{"formula": "cubic Sc2O3", "sg": "#206", "case": "defect pair of a N substitutional on O and an Al substitutional on Sc (N_O–Al_Sc), ground-state structure at each charge state q", "xc": "HSE06", "remark": "the pair may not be bound; not checked against measurements", "lowest principal value of the elastic dipole (positive if it expands the crystal) (charge -1, Fermi level at the valence band top) [eV]": -6.7, "middle principal value of the elastic dipole (positive if it expands the crystal) (charge -1, Fermi level at the valence band top) [eV]": -6.2, "highest principal value of the elastic dipole (positive if it expands the crystal) (charge -1, Fermi level at the valence band top) [eV]": -3.0}
{"formula": "Ni at the Mo/TaN coincidence phase boundary, (110) plane of Mo against the N-terminated (0001) plane of WC-type TaN", "case": "lowest-energy site, one solute atom per 1.05 nm², 15:14 surface unit cell match, twist angle 0.4°, TaN strain 1.4% and -0.7%", "xc": "r2SCAN", "remark": "an idealized interface, with no sites tried inside the TaN", "shortest Ni-Mo distance from the solute [Å]": 2.63, "shortest Ni-N distance from the solute [Å]": 3.60, "Bader charge of the Ni solute [e]": -0.52, "Hirshfeld magnetic moment of the Ni solute [μB]": 0.00, "Voronoi volume of the Ni solute [Å³]": 15.5}
{"formula": "non-crystalline In-Ga oxide of metal composition In:Ga = 1:1", "case": "O atom (of a hydroxyl; neighbours Ga at 1.87 Å (which has 4 O), Ga at 1.94 Å (5 O); H at 0.997 Å; 1.0 Å from the defect) at an O vacancy holding two H (charge +2; as one H on metal and a hydroxyl; the missing O was bonded to 3 Ga; nearest metals Ga at 1.9 Å, Ga at 2.0 Å, Ga at 2.4 Å, In at 3.3 Å and Ga at 3.3 Å)", "xc": "r2SCAN ΔSCF", "remark": "a learned potential made the glass; without the cell's charged background, about 0.2 eV higher per unit of positive charge", "core-level O 1s binding-energy shift (relative to its element's mean in the defect-free film) [eV]": 1.67}
{"formula": "WSi2", "sg": "#139", "case": "free-standing (001) nanofilm (thickness 3.12 nm), atomic layers: 24, termination: Si on W (both faces), unrelaxed first interlayer spacing: 1.29 Å, temperature: 300 K, current direction: [010]", "xc": "PBEsol + non-self-consistent spin-orbit coupling on rescaled r2SCAN geometries", "remark": "not checked against measurements", "ballistic conductance per width (Fermi level shifted by -0.2 eV) [G₀/nm]": 11.1, "ballistic conductance per width (Fermi level shifted by -0.1 eV) [G₀/nm]": 8.14, "ballistic conductance per width (Fermi level shifted by +0.1 eV) [G₀/nm]": 9.35, "ballistic conductance per width (Fermi level shifted by +0.2 eV) [G₀/nm]": 10.7}
{"formula": "the aqueous cleavage of the Si-N bond of SiF3-NHSiH3 (a cluster model of silicon nitride) by acid hydrolysis with H3O⁺", "case": "4 further explicit waters, etchant at 1 mol/L, associative path", "xc": "ωB97M-V/SMD//B3LYP-D4", "remark": "this method missed its lab check; no saddle was found, so a constrained structure stands in for it; probably too high, as the hydronium must stay beside the bond", "electronic energy of the third transition state relative to the separated reactants (Si-N breaks) [kJ/mol]": -40.5}
{"formula": "non-crystalline In–Ga–Zn oxide with [In]:[Ga]:[Zn] = 3:2:1", "case": "O atom (bonded to 2 In and 1 Ga; 2.62 Å from the defect) at interstitial H (charge -1; as H on metal; nearest metals In at 1.9 Å, In at 1.9 Å, Zn at 2.3 Å, In at 2.7 Å and Ga at 3.3 Å)", "xc": "r2SCAN", "remark": "not checked against measurements; a learned potential made the glass; usually not the lowest form at this charge; without the cell's charged background, about 0.2 eV higher per unit of positive charge; with the core hole its sign may differ", "initial-state O 1s binding-energy shift (relative to its element's mean in the defect-free film) [eV]": -0.28, "initial-state O 1s binding-energy shift (relative to the same atom without the defect) [eV]": -0.15}
{"formula": "4-atom bismuth cluster supported on monolayer SnS2 in the 1T phase", "case": "most favorable adsorption geometry found, cluster unreacted with the surface", "xc": "r2SCAN+rVV10", "remark": "this method missed its lab check", "binding energy per atom against free atoms (positive if bound) [eV]": 2.11, "energy to split into adsorbed clusters of 2 and 2 atoms [eV]": 3.19}
{"formula": "TiN(111), with a full layer of O in the places of the next N, and H on one O in three", "case": "band of the bend of OH bonded to three Ti (4 modes per cell) at the reacting site after the step O-H* + MoO2Cl2 → O-MoO2Cl* + HCl, 0.9 nm² cell", "xc": "rev-vdW-DF2", "remark": "such values missed their lab check in r2SCAN+rVV10; an idealized termination; the product may have lower forms", "harmonic wavenumber (intensity-weighted mean) [cm-1]": 765}
{"formula": "α-AlF3(01-12) with an added AlF3 monomer", "case": "ligand transfer F* + SnCl4 → Cl* + SnFCl3, which hands Cl to the added Al atom (originally bonded to 5 F), 1.92 nm² surface cell", "xc": "transition-state theory on RPBE//r2SCAN+rVV10", "remark": "r2SCAN+rVV10 missed its lab check on barriers; a lower path may exist", "log10 of the rate of crossing the barrier in s⁻¹ (from the gas at 1 Torr, per free site, 150 °C)": -12.7, "log10 of the rate of crossing the barrier in s⁻¹ (from the gas at 1 Torr, per free site, 250 °C)": -10.1, "log10 of the rate of crossing the barrier in s⁻¹ (from the gas at 1 Torr, per free site, 350 °C)": -8.3}
{"formula": "silicon diffusing along a symmetric Σ3 (111)[1-10] tilt boundary in FCC iridium", "xc": "r2SCAN", "remark": "this method missed its lab check", "migration barrier of the pair of substitutional Si and a vacancy on Ir sites (along [1-10]) [eV]": 1.63, "migration barrier of the pair of substitutional Si and a vacancy on Ir sites (along [11-2]) [eV]": 1.63}
{"formula": "amorphous InGaZnO4 with 6.9 OH/nm²", "case": "reaction O-Zr(C5H5)(NMe2)2* + H2O → O-Zr(C5H5)(NMe2)(OH)* + HNMe2 (co-reactant's ligand exchange; following O-H* + ZrCp(NMe2)3 → O-Zr(C5H5)(NMe2)2* + HNMe2; the grafted Zr is bonded to two O of the surface), 1.16 nm² surface cell", "xc": "r2SCAN+rVV10", "remark": "this method missed its lab check on barriers; a higher saddle may lie on the way; a lower path may exist; one patch of a glass that a learned potential made; the saddle may be that of another motion", "activation barrier (from the adsorbed state) [eV]": 0.83, "transition-state energy (relative to the separated reactants) [eV]": -0.16, "reverse barrier (from the adsorbed products) [eV]": 0.99}
{"formula": "hexagonal GaN", "case": "defect pair of a Si substitutional on Ga and a Mg substitutional on Ga (Si_Ga–Mg_Ga), charge 0, C1 symmetry, local vibrational mode: the 9th highest of 9, in a phonon gap", "xc": "r2SCAN", "share of the mode's kinetic energy (on the defect's Si)": 0.42, "share of the mode's kinetic energy (on an N 1.79 Å from the defect's Si, the higher in share of 2 such)": 0.13, "share of the mode's kinetic energy (on an N 1.79 Å from the defect's Si, the lower in share of 2 such)": 0.06, "share of the mode's kinetic energy (on an N 1.78 Å from the defect's Si)": 0.06, "share of the mode's kinetic energy (on an N 1.74 Å from the defect's Si)": 0.03, "angle of the motion from the c axis (for the defect's Si) [degrees]": 10}
{"formula": "rock-salt MgO", "case": "Au substitutional on Mg (Au_Mg), total magnetic moment 1 μB for q = 0 and 0 μB for q = -1", "xc": "HSE06", "remark": "such energies were too low in their lab check", "vertical emission energy if radiative (electron capture at charge 0) [eV]": 1.69, "vertical photoionization energy (electron release from charge -1) [eV]": 4.44, "vertical emission energy if radiative (hole capture at charge -1) [eV]": 2.10, "vertical photoionization energy (hole release from charge 0) [eV]": 4.84}
{"formula": "O vacancy near the SiO2/strained-Si0.75Ge0.25(110) interface, strain set by Si", "case": "interface 1, depth 0.3 Å into a-SiO2, 2 silicon neighbors", "xc": "r2SCAN", "remark": "one site in one model; one charge is only metastable; includes a wider rearrangement of the stack; the same calculation in HSE06 missed its lab check", "transition level above valence band of Si0.75Ge0.25 (0/-1) [eV]": 2.21, "transition level above valence band of Si0.75Ge0.25 (0/-2) [eV]": 1.46, "transition level above valence band of Si0.75Ge0.25 (-1/-2) [eV]": 0.71}
{"formula": "tetragonal (P42/nmc) ZrO2 with La on 6.25% of the cation sites and compensating vacancies on 1.56% of the O sites", "case": "clamped to the polar phase's (001) plane at -1% biaxial strain, in its own lowest orientation, one quasi-random Zr30La2O63 cell", "xc": "PBEsol", "remark": "the same calculation in r2SCAN+rVV10 missed its lab check", "energy relative to the polar Pca21 film [meV per formula unit]": 0.4}
{"formula": "amorphous Ga-Zn oxide (Ga:Zn = 2:1)", "case": "Ga atom (bonded to 4 O; 3.59 Å from the defect) at interstitial H (charge -1; as a hydroxyl; nearest metals Ga at 2.4 Å, Zn at 2.7 Å, Ga at 2.7 Å, Ga at 3.0 Å and Zn at 3.1 Å)", "xc": "r2SCAN", "remark": "such values missed their lab check; a learned potential made the glass; metals trap two of the electrons", "quadrupole coupling C_Q of ⁷¹Ga [MHz]": 11.4, "field-gradient asymmetry η": 0.78}
{"formula": "B diffusion into the Al/Ru-terminated RuAl(110) surface", "case": "boron at 1.3 atoms per nm², moving from its lowest energy minimum at depths up to 2.15 Å to its lowest at depths of 2.15 to 4.3 Å", "xc": "rev-vdW-DF2 + harmonic transition-state theory", "remark": "not checked against measurements", "log10 of the rate constant in s⁻¹ (200 °C)": -2.6, "log10 of the rate constant in s⁻¹ (300 °C)": 0.1, "log10 of the rate constant in s⁻¹ (400 °C)": 2.1}
{"formula": "ordered Hf0.5Zr0.5O2", "sg": "#7", "case": "defect pair of a W substitutional on Hf and an Al substitutional on Zr (W_Hf–Al_Zr), ordered alloy, lowest-energy configuration for each charge state", "xc": "r2SCAN", "remark": "the supercell may bias an open shell's anisotropy; not checked against measurements", "slope of the formation energy with tensile biaxial strain in the (001) plane (charge 0) [meV/%]": 179, "slope of the formation energy with tensile strain under uniaxial stress along [100] (charge 0) [meV/%]": 40}
{"formula": "first transition state in the aqueous cleavage of the Si-Si bond of SiF-Si at a corner of a ten-atom cage cut from silicon and capped with H, as on a (111) face (a cluster model of silicon) by NH2O⁻", "case": "3 further explicit waters, etchant at 1 mol/L, associative path; at this point: Si-O forms", "xc": "B3LYP-D4/C-PCM", "Si-Si distance (bond to the leaving group) [Å]": 2.343, "magnitude of the imaginary frequency [cm-1]": 56, "Si-O distance (forming bond) [Å]": 2.876, "angle between the forming bond and the bond to the leaving group [degrees]": 80}
{"formula": "reaction Al(Me-amd)Cl2* → Al(Me-amd)Cl* + Cl* on Al-terminated NiAl(100)", "case": "Me-amd: N,N'-dimethylacetamidinate", "xc": "rev-vdW-DF2", "Al-Cl distance in the transition state (breaking bond) [Å]": 3.51, "magnitude of the transition state's imaginary frequency (rigid slab) [cm-1]": 70, "net Bader charge on the adsorbate in the transition state [e]": -3.12, "zero-point correction to the forward barrier [eV]": -0.03}
{"formula": "B4 ZnO", "case": "N substitutional on O (N_O), 1 × 10^20 defects per cm^3, each with charge +1 and 2 unpaired electrons, no scattering by free carriers, mean over crystal directions", "xc": "HSE06 (partly with r2SCAN force constants) + T-matrix and Boltzmann transport", "remark": "the same calculation in r2SCAN missed its lab check on dopants that give free carriers; the defect's scattering is probably a little low; leaves out scattering by the defect's spin or reorientation; from a small supercell, whose images affect the defect strongly", "lattice thermal conductivity at 200 K [W/(m K)]": 33.3, "lattice thermal conductivity at 400 K [W/(m K)]": 19.8, "lattice thermal conductivity at 600 K [W/(m K)]": 14.0}
{"formula": "(101) surface of α-cristobalite SiO2 with 4.9 Q³ silanols/nm²", "case": "band of the O-H stretch of OH bonded to Hf and Si (one mode per cell) at the reacting site after the step Hf-O-H* + GaMe3 → Hf-O-GaMe2* + CH4 (earlier: HfCl4 binds at O-H and loses Cl as HCl, then H2O replaces the grafted group's Cl with OH, releasing HCl (three times)), cell area 1.6 nm²", "xc": "PBEsol", "remark": "the product may have lower forms", "mean length of the stretching bonds [Å]": 0.989}
{"formula": "wurtzite GaN with Mg on 25% of the cation sites and W on 8.33% of the cation sites", "case": "stress-free, one quasi-random Ga32Mg12W4N48 cell, uniform polarization reversal through the layered hexagonal structure", "xc": "r2SCAN+rVV10", "remark": "not checked against measurements", "switching barrier [meV per formula unit]": 257.4, "energy of the reversed state relative to the start, with the dopants left in place [meV per formula unit]": 18.1, "spontaneous polarization (half the charge switched along c) [μC/cm²]": 126.8}
{"formula": "monoclinic HfO2", "sg": "P21/c", "case": "Sc on Hf's site next to Sn on Hf's site, charge 0, spin 1/2, about C1 symmetry, nucleus: Sc with 7 O at 2.05 to 2.34 Å, part of the defect, 2.19 Å from the atom with the most spin", "xc": "HSE06", "remark": "not checked against measurements", "quadrupole coupling eQVzz/h of ⁴⁵Sc [MHz]": -16.8, "field-gradient asymmetry η": 0.11}